Simulation summary

Crystal, Space group, Case, Theory, Remark, Result
ordered Ga0.75Al0.25P0.25Sb0.75, "R3m, no. 160", +1% biaxial strain in the (0001) plane, PET-OMAD-S (machine-learned potential), -, cell volume per atom 26.8 Å³ per atom
VTi2Si3C6, "P3m1, no. 156", "+2% uniaxial strain along [11-20], other dimensions held", DFT-r2SCAN, -, density of states within about 0.4 eV of the Fermi energy 0.285 states/eV per atom; E_strained − E_unstrained 5.036 meV per atom; uniaxial stress σ (positive in tension) 7.045 GPa
HgZn3S2Te2, R3m, -, PET-MAD-S 1.6 (machine-learned potential), -, G_VRH 23.14 GPa; VRH Young's modulus 60.74 GPa; c11 84.08 GPa; c12 34.56 GPa; c13 35.40 GPa; c33 111.2 GPa
TiTaGe2Si2, "F222, no. 22", -, DFT (LDA), -, density of states within about 0.2 eV of the Fermi energy 0.282 states/eV per atom
ordered Mg0.5Zn0.5ZrPt2, "R3m, no. 160", R3m order with 25% unlike pairs, SevenNet-0 (machine-learned potential), -, formation energy from the elements -0.84 eV per atom
Fe4PtPd, "F-43m, no. 216", +1% uniaxial strain along [001], EAM (force field), -, cell volume per atom 12.6 Å³ per atom
Mn5Si2Al, "I4/mmm, no. 139", -, v2-sregTM, -, density of states within about 0.2 eV of the Fermi energy 0.598 states/eV per atom; spin polarisation of the electronic states near the Fermi level -81.01 %; maximum site-projected spin moment 1.314 μB
VCo2, Immm, on the lattice of VPt2, DFT-r2SCAN, doubtful, total magnetic moment per atom 0.55 Bohr magnetons per atom
Co2PtNi, Amm2, -4.5% biaxial strain in the (100) plane, SevenNet-l3i5 (machine-learned potential), -, cell volume per atom 11.4 Å³ per atom
NiGe2F6, C2/m, -, MS1, doubtful: it includes the strain energy of another functional's geometry, formation energy from the elements -2.02 eV per atom
Y4AuZn, "P4/mmm, no. 123", "+2.4% biaxial strain in the (001) plane, other dimensions held", DFT-PBEsol, -, calculated electronic band gap 0.00 eV
y-Y2Si2O7, -, +6.75% shear strain between [001] and [010], DFT-r2SCAN, -, conduction-band effective mass 0.49 mₑ
ZrTi2SnTe8, "P2, no. 3", -, r²SCAN+D3(BJ), -, density of states within about 0.4 eV of the Fermi energy 0.400 states/eV per atom
ZnSb2O6, "C2/m, no. 12", at 15 GPa, DFT-PBEsol, doubtful, hole effective mass (harmonic mean over directions) 1.169 mₑ
SnPtTe4, "Imma, no. 74", -, SCAN, doubtful, density of states within about 0.4 eV of the Fermi energy 0.359 states/eV per atom
MgNa2SnTe4, I-4, -, DFT-r2SCAN, doubtful: it relaxed to a cell whose proportions differ from the given one's by over 8%, lowest optical phonon frequency at Γ (imaginary shown as negative) 34.43 cm⁻¹; mean clamped-ion dielectric constant 5.320; polarization-averaged long-wavelength refractive index 2.306
PbHfS3, R3c, -1.6% biaxial strain in the (0001) plane, B1WC, -, calculated smallest direct gap 2.114 eV
TaV3Cu4, "Pmm2, no. 25", -, MS0, -, density of states within about 0.2 eV of the Fermi energy 0.511 states/eV per atom
ordered Hf0.25Ti1.75N2O, "Imm2, no. 44", -, DFT-HSE06, -, calculated electronic band gap 1.81 eV
ordered Sn0.25Ge0.125Si0.625, "Cmm2, no. 35", -, SevenNet-0 (machine-learned potential), -, Θ_D (elastic) 301.6 K
RbBrCl2, "R-3m, no. 166", +1% biaxial strain in the (0001) plane, DFT-PBEsol, -, hole effective mass (harmonic mean over directions) 1.851 mₑ; E_strained − E_unstrained 0.005 meV per atom; mean in-plane stress (negative in compression) 0.299 GPa
ordered Cu2ZnSi0.5Ge0.5O2Te2, "Amm2, no. 38", -, MACE-MPA-0 (machine-learned potential), doubtful: it relaxed to a cell whose proportions differ from the given one's by over 8%, lowest optical phonon frequency at Γ (imaginary shown as negative) -27.43 cm⁻¹
Ti4CoAl3, Cm, +1% biaxial strain in the (001) plane, DFT-r2SCAN, -, distance from Al to its farthest first-shell neighbor 3.201 Å; strain perpendicular to the (001) plane -0.989 %
SrCaPtCuAl4, "C2, no. 5", C2 order, DFT-HSE06, doubtful: it includes the strain energy of another functional's geometry, formation energy from the elements -0.60 eV per atom
AgCu2VSe4, "P-42m, no. 111", -, DFT-r2SCAN, -, lowest optical phonon frequency at Γ (imaginary shown as negative) 56.25 cm⁻¹
CoPt4Ni3Si4, "Pm, no. 6", -, SevenNet-0 (machine-learned potential), -, cell volume per atom 12.9 Å³ per atom
Hf3Sn, "Pm-3m, no. 221", -, DFT (LDA), -, spectral reflectance at 589 nm 53.88 %; refractive index n (λ = 589 nm) 2.888; k at 589 nm 3.152; refractive index n (λ = 193 nm) 1.469; k at 193 nm 2.789
TiMn2Ga, "Fm-3m, no. 225", on the lattice of TiRu2Ga, SevenNet-0 (machine-learned potential), -, incompressibility 80 GPa
Be12V, "I4/mmm, no. 139", -, DFT-r2SCAN, -, cell volume per atom 8.3 Å³ per atom
TaAsTe, Immm, -, r²SCAN+SOC, -, density of states within about 0.2 eV of the Fermi energy 0.477 states/eV per atom
SnPtS4, "C2/m, no. 12", -, vdW-DF2, -, cell volume per atom 23.8 Å³ per atom
C10H12N2, "P21/c, no. 14", at 1 GPa, CAM-B3LYP, -, calculated electronic band gap 7.91 eV